{"formula": "amorphous In-Ga-Zn-O (In:Ga:Zn = 10:1:1)", "case": "O atom (bonded to 4 In; 3.51 Å from the defect) at interstitial H (charge -1; as H on metal; nearest metals In at 1.9 Å, In at 2.2 Å, In at 2.5 Å, In at 3.4 Å and In at 3.6 Å)", "xc": "LAK on r²SCAN geometries", "remark": "such values missed their lab check; a learned potential made the glass; usually not the lowest form at this charge; includes a lasting rearrangement of the glass", "¹⁷O NMR quadrupolar coupling parameter C_Q [MHz]": 2.94}
{"formula": "amorphous In-Ga-Zn-O (In:Ga:Zn = 5:1:6)", "case": "O atom (bonded to 2 In and 2 Zn; 3.02 Å from the defect) at an O vacancy (charge 0; the missing O was bonded to 3 In and 1 Zn; nearest metals In at 1.5 Å, Zn at 1.8 Å, In at 2.3 Å, In at 2.9 Å and Zn at 3.3 Å)", "xc": "HSE06 on r²SCAN geometries", "remark": "such values missed their lab check; a learned potential made the glass", "¹⁷O NMR quadrupolar coupling parameter C_Q [MHz]": 3.99}
{"formula": "amorphous InGaZnO4 of low density (5.53 g/cm³)", "case": "O atom (bonded to 1 In and 3 Zn at 1.92 to 2.13 Å), defect-free, quenched sample 1", "xc": "r²SCAN", "remark": "such values missed their lab check; a learned potential made the glass", "¹⁷O NMR quadrupolar coupling parameter C_Q [MHz]": -3.32, "asymmetry ηQ of the quadrupole coupling tensor": 0.72}
{"formula": "amorphous In-Ga-Zn oxide (In:Ga:Zn = 2:1:2)", "case": "O atom (bonded to 3 In and 1 Zn; 2.96 Å from the defect) at interstitial H (charge -1; as H on metal; nearest metals In at 1.9 Å, In at 2.0 Å, Zn at 3.1 Å, Zn at 3.3 Å and Zn at 3.5 Å)", "xc": "HSE06 on r²SCAN geometries", "remark": "such values missed their lab check; a learned potential made the glass; usually not the lowest form at this charge; includes a lasting rearrangement of the glass; the sign means little, as η is near 1", "¹⁷O NMR quadrupolar coupling parameter C_Q [MHz]": 3.00}
{"formula": "amorphous In-Ga-Zn-O (In:Ga:Zn = 3:1:1)", "case": "O atom (bonded to 3 In and 1 Zn; 3.96 Å from the defect) at an O vacancy holding one H (charge +1; as H on metal; the missing O was bonded to 1 In and 3 Zn; nearest metals Zn at 2.0 Å, Zn at 2.1 Å, Zn at 2.4 Å, In at 2.5 Å and In at 3.0 Å)", "xc": "LAK on r²SCAN geometries", "remark": "such values missed their lab check; a learned potential made the glass", "¹⁷O NMR quadrupolar coupling parameter C_Q [MHz]": -2.12}
{"formula": "amorphous In-Ga-Zn-O (In:Ga:Zn = 3:1:2)", "case": "O atom (bonded to 1 In and 2 Ga at 1.86 to 2.08 Å), non-defective cell, melt-quench realization 6", "xc": "r²SCAN with semicore states", "remark": "such values missed their lab check; a learned potential made the glass", "¹⁷O NMR quadrupolar coupling parameter C_Q [MHz]": 3.44}
{"formula": "amorphous In-Ga-Zn-O (In:Ga:Zn = 1:1:2)", "case": "O atom (bonded to 1 In, 1 Ga and 2 Zn; 3.52 Å from the defect) at an O vacancy (charge 0; the missing O was bonded to 2 In and 2 Zn; nearest metals Zn at 1.7 Å, In at 1.7 Å, In at 2.3 Å, Zn at 3.0 Å and Ga at 3.5 Å)", "xc": "LAK on r²SCAN geometries", "remark": "such values missed their lab check; a learned potential made the glass; the structure isn't a minimum in HSE06; the sign means little, as η is near 1", "¹⁷O NMR quadrupolar coupling parameter C_Q [MHz]": -3.48}
{"formula": "amorphous In-Ga-Zn-O (In:Ga:Zn = 2:2:1)", "case": "O atom (bonded to 2 Ga and 1 Zn at 1.80 to 1.96 Å), non-defective cell, melt-quench realization 2", "xc": "r²SCAN", "remark": "such values missed their lab check; a learned potential made the glass", "¹⁷O NMR quadrupolar coupling parameter C_Q [MHz]": 5.63, "asymmetry ηQ of the quadrupole coupling tensor": 0.22}
{"formula": "Ga-Zn-O in the amorphous phase (Ga:Zn at. ratio 5:1)", "case": "O atom (bonded to 3 Ga; to 4 Ga without the defect; 2.36 Å from the defect) at an O vacancy holding one H (charge -1; as H on metal; the missing O was bonded to 3 Ga; nearest metals Ga at 1.3 Å, Ga at 2.0 Å, Ga at 2.4 Å, Ga at 3.0 Å and Ga at 3.5 Å)", "xc": "LAK on r²SCAN geometries", "remark": "such values missed their lab check; a learned potential made the glass; metals trap two of the electrons, and in HSE06 such forms are almost never as stable as charge +1", "¹⁷O NMR quadrupolar coupling parameter C_Q [MHz]": 4.45}
{"formula": "amorphous In-Ga-Zn-O (In:Ga:Zn = 1:4:1)", "case": "O atom (bonded to 2 In and 1 Ga; 2.58 Å from the defect) at interstitial H (charge +1; as a hydroxyl; nearest metals Ga at 2.5 Å, Zn at 2.5 Å, In at 3.0 Å, Ga at 3.4 Å and In at 3.4 Å)", "xc": "HSE06 on r²SCAN geometries", "remark": "such values missed their lab check; a learned potential made the glass", "¹⁷O NMR quadrupolar coupling parameter C_Q [MHz]": 4.48}
{"formula": "amorphous In-Ga-Zn oxide (In:Ga:Zn = 2:1:3)", "case": "O atom (bonded to 3 In and 1 Zn at 1.94 to 2.47 Å), defect-free, quenched sample 2", "xc": "LAK on r²SCAN geometries", "remark": "such values missed their lab check; a learned potential made the glass", "¹⁷O NMR quadrupolar coupling parameter C_Q [MHz]": 2.72}
{"formula": "In-Zn-O in the amorphous phase (In:Zn at. ratio 1:3)", "case": "O atom (bonded to 3 In and 1 Zn; 2.54 Å from the defect) at interstitial H (charge -1; as H on metal; nearest metals Zn at 1.6 Å, Zn at 1.7 Å, In at 2.7 Å, Zn at 2.7 Å and In at 2.8 Å)", "xc": "HSE06 on r²SCAN geometries", "remark": "such values missed their lab check; a learned potential made the glass; usually not the lowest form at this charge", "¹⁷O NMR quadrupolar coupling parameter C_Q [MHz]": -1.72}
{"formula": "amorphous In2O3", "case": "O atom (bonded to 4 In; 2.69 Å from the defect) at an O vacancy holding two H (charge 0; as two H on metals; the missing O was bonded to 4 In; nearest metals In at 1.8 Å, In at 2.4 Å, In at 2.5 Å, In at 3.1 Å and In at 3.7 Å)", "xc": "HSE06 on r²SCAN geometries", "remark": "such values missed their lab check; a learned potential made the glass", "¹⁷O NMR quadrupolar coupling parameter C_Q [MHz]": -1.63}
{"formula": "amorphous In-Ga-Zn oxide (In:Ga:Zn = 1:1:4)", "case": "O atom (bonded to 1 In, 1 Ga and 1 Zn; 2.60 Å from the defect) at an O vacancy (charge 0; the missing O was bonded to 1 In, 1 Ga and 1 Zn; nearest metals Ga at 1.4 Å, In at 1.8 Å, Zn at 2.5 Å, In at 3.5 Å and In at 3.5 Å)", "xc": "r²SCAN", "remark": "such values missed their lab check; a learned potential made the glass", "¹⁷O NMR quadrupolar coupling parameter C_Q [MHz]": 4.19, "asymmetry ηQ of the quadrupole coupling tensor": 0.56}
{"formula": "amorphous In-Ga-Zn-O (In:Ga:Zn = 1:2:1)", "case": "O atom (bonded to 1 In, 1 Ga and 1 Zn; 2.84 Å from the defect) at an O vacancy holding two H (charge +2; as one H on metal and a hydroxyl; the missing O was bonded to 1 In, 2 Ga and 1 Zn; nearest metals Ga at 1.7 Å, Ga at 2.2 Å, In at 2.4 Å, Zn at 2.5 Å and Zn at 3.6 Å)", "xc": "r²SCAN", "remark": "such values missed their lab check; a learned potential made the glass", "¹⁷O NMR quadrupolar coupling parameter C_Q [MHz]": 4.95, "asymmetry ηQ of the quadrupole coupling tensor": 0.44}
{"formula": "amorphous In-Ga-Zn-O (In:Ga:Zn = 4:2:3)", "case": "O atom (bonded to 1 In and 2 Zn; 3.31 Å from the defect) at an O vacancy holding one H (charge -1; as H on metal; the missing O was bonded to 2 In and 2 Zn; nearest metals Zn at 1.8 Å, Zn at 1.9 Å, In at 2.1 Å, In at 2.5 Å and Zn at 3.6 Å)", "xc": "HSE06 on r²SCAN geometries", "remark": "such values missed their lab check; a learned potential made the glass; it may ionize in a larger cell; metals trap two of the electrons, and in HSE06 such forms are almost never as stable as charge +1", "¹⁷O NMR quadrupolar coupling parameter C_Q [MHz]": 5.65}
{"formula": "In-Zn-O in the amorphous phase (In:Zn at. ratio 5:1)", "case": "O atom (bonded to 2 In and 2 Zn; 2.97 Å from the defect) at interstitial H (charge -1; as H on metal; nearest metals Zn at 1.6 Å, In at 1.9 Å, In at 2.9 Å, Zn at 3.1 Å and In at 3.5 Å)", "xc": "r²SCAN", "remark": "such values missed their lab check; a learned potential made the glass; usually not the lowest form at this charge; the sign means little, as η is near 1", "¹⁷O NMR quadrupolar coupling parameter C_Q [MHz]": 1.86, "asymmetry ηQ of the quadrupole coupling tensor": 0.99}
{"formula": "amorphous In-Ga-Zn oxide (In:Ga:Zn = 1:3:6)", "case": "O atom (bonded to 1 Ga and 3 Zn; 3.18 Å from the defect) at an O vacancy (charge +2; the missing O was bonded to 1 Ga and 2 Zn; nearest metals Zn at 1.9 Å, Ga at 2.4 Å, Zn at 2.5 Å, Ga at 2.8 Å and Zn at 3.6 Å)", "xc": "LAK on r²SCAN geometries", "remark": "such values missed their lab check; a learned potential made the glass", "¹⁷O NMR quadrupolar coupling parameter C_Q [MHz]": -2.55}
{"formula": "amorphous In-Ga-Zn-O (In:Ga:Zn = 1:3:2)", "case": "O atom (bonded to 2 Ga and 1 Zn at 1.82 to 2.00 Å) (the higher in coupling of 2 such), non-defective cell, melt-quench realization 1", "xc": "r²SCAN", "remark": "such values missed their lab check; a learned potential made the glass", "¹⁷O NMR quadrupolar coupling parameter C_Q [MHz]": 5.68, "asymmetry ηQ of the quadrupole coupling tensor": 0.52}
{"formula": "amorphous In-Ga-Zn oxide (In:Ga:Zn = 2:1:1)", "case": "O atom (bonded to 1 In, 1 Ga and 1 Zn; 2.90 Å from the defect) at an O vacancy holding one H (charge +1; as H on metal; the missing O was bonded to 1 In and 2 Ga; nearest metals In at 1.9 Å, Ga at 2.4 Å, Ga at 2.7 Å, Zn at 3.2 Å and Zn at 3.3 Å)", "xc": "r²SCAN", "remark": "such values missed their lab check; a learned potential made the glass", "¹⁷O NMR quadrupolar coupling parameter C_Q [MHz]": 4.64, "asymmetry ηQ of the quadrupole coupling tensor": 0.26}
{"formula": "amorphous Ga2O3", "case": "O atom (bonded to 4 Ga at 1.87 to 2.24 Å), defect-free, quenched sample 2", "xc": "LAK on r²SCAN geometries", "remark": "such values missed their lab check; a learned potential made the glass", "¹⁷O NMR quadrupolar coupling parameter C_Q [MHz]": 2.64}
{"formula": "amorphous In-Zn oxide (In:Zn = 2:1)", "case": "O atom (bonded to 3 In; 3.55 Å from the defect) at an O vacancy holding one H (charge +1; as H on metal; the missing O was bonded to 3 In; nearest metals In at 1.8 Å, In at 2.1 Å, In at 3.5 Å, In at 3.6 Å and In at 3.6 Å)", "xc": "LAK on r²SCAN geometries", "remark": "such values missed their lab check; a learned potential made the glass; includes a lasting rearrangement of the glass; the sign means little, as η is near 1", "¹⁷O NMR quadrupolar coupling parameter C_Q [MHz]": -4.46}
{"formula": "amorphous In-Ga-Zn-O (In:Ga:Zn = 4:1:1)", "case": "O atom (bonded to 4 In; 2.88 Å from the defect) at interstitial H (charge -1; as H on metal; nearest metals In at 1.9 Å, In at 2.1 Å, In at 2.9 Å, In at 3.0 Å and Zn at 3.4 Å)", "xc": "r²SCAN", "remark": "such values missed their lab check; a learned potential made the glass; usually not the lowest form at this charge", "¹⁷O NMR quadrupolar coupling parameter C_Q [MHz]": -2.45, "asymmetry ηQ of the quadrupole coupling tensor": 0.57}